Calculated properties

Formula, Space group, Method, Result
TiTaSe4, P2/m, r2SCAN+D4, "resistivity times mean free path, along the worst axis 208.3 10⁻¹⁶ Ω m²; mean plasma frequency within the layers 4.11 eV"
Ta2BSe2, "R-3m, rhombohedral", r2SCAN+D4, "resistivity times mean free path, along the worst axis 128.8 10⁻¹⁶ Ω m²; mean plasma frequency within the layers 4.73 eV"
RhPo3, Pnma, r2SCAN+D4, "resistivity times mean free path, along the worst axis 74.2 10⁻¹⁶ Ω m²; ratio of the highest to the middle plasma frequency 1.9"
La4Ac2B2N7, "C2/m, monoclinic", "a sum over the Fermi surface (r2SCAN on LDA's structure, without spin-orbit coupling)", "resistivity times mean free path, along the worst axis 734.9 10⁻¹⁶ Ω m²; spin polarisation of the current, negative for the minority spin 0.0 %"
Y8C3I9, "C2/m, monoclinic", "a sum over the Fermi surface (r2SCAN on LDA's structure, without spin-orbit coupling)", "resistivity times mean free path, along the worst axis 688.7 10⁻¹⁶ Ω m²; spin polarisation of the current, negative for the minority spin 0.0 %"